{"formula": "InAuS2", "sg": "P42/m", "case": "(001) biaxial strain, ε = -0.5%", "xc": "DFT (PBEsol)", "remark": "doubtful: it relaxed to a cell whose proportions differ from the given one's by over 8%", "V/N [Å3/atom]": 29}
{"formula": "In2TaTi3C2", "sg": "P3m1", "xc": "PET-MAD-S 1.6 (machine-learned potential)", "bulk modulus [GPa]": 124}
{"formula": "SiZr3SnO10", "sg": "R3m", "xc": "MACE-MPA-0 (machine-learned potential)", "remark": "without LO-TO splitting", "ω_max(Γ) [cm^-1]": 813}
{"formula": "Fe3Ti5", "sg": "Cmmm", "xc": "DFT (PBEsol)", "theoretical density [g/cm³]": 6.388, "average nearest-neighbor distance ⟨d_NN⟩ [Å]": 2.555, "unit-cell edge length a [Å]": 5.994, "unit-cell parameter b [Å]": 8.346, "unit-cell parameter c [Å]": 4.229, "average Ti-site bond length (12 nearest neighbors) [Å]": 2.708}
{"formula": "AgSi2AsP2", "sg": "Cc", "xc": "DFT (PBEsol)", "V/N [Å3/atom]": 20}
{"formula": "H4MnSb3NS6", "sg": "R3", "xc": "DFT (PBEsol)", "isotropic shear modulus μ (Hill approximation) [GPa]": 14.33, "Young's modulus (Voigt–Reuss–Hill average) [GPa]": 35.31, "second-order elastic constant C11 [GPa]": 51.82, "second-order elastic constant C12 [GPa]": 19.63, "second-order elastic constant C13 [GPa]": 8.95, "second-order elastic constant C33 [GPa]": 30.21}
{"formula": "PtSrO3", "sg": "P6322", "xc": "r²SCAN+D3(BJ)", "static ε_r": 9}
{"formula": "Ga2Al2As3Sb", "sg": "P3m1", "xc": "HISS", "transverse sound velocity v_t of the polycrystalline aggregate [km/s]": 3.124, "Debye temperature from elastic constants [K]": 357.9}
{"formula": "SnMg2S4", "sg": "I-42m", "case": "(100) biaxial strain, ε = +2.4%", "xc": "HSE06 hybrid DFT", "unit-cell parameter c [Å]": 10.77, "theoretical density [g/cm³]": 2.699, "average nearest-neighbor distance ⟨d_NN⟩ [Å]": 2.417, "min. S–1NN distance [Å]": 2.397, "longest S bond length in the first coordination shell [Å]": 2.467, "lattice strain perpendicular to the (100) planes [%]": -3.010, "measured": "unstrained SnMg2S4 (orthorhombic, Pnma): density 3.237 g/cm³ (single crystal, calculated from X-ray cell)"}
{"formula": "OsLiP2O6", "sg": "R3m", "xc": "AM05", "remark": "doubtful: the smearing may have much effect on the result", "net spin moment [μB per atom]": 0.3}
{"formula": "HfZrTaO6", "sg": "Cmcm", "xc": "SevenNet-0 (machine-learned potential)", "ω_max(Γ) of the simulation cell [cm^-1]": 587.7, "E − E(I4mm ordering) [meV/atom]": 0.988}
{"formula": "KAuS2", "sg": "Cmcm", "xc": "TASK", "theoretical energy gap [eV]": 1.5}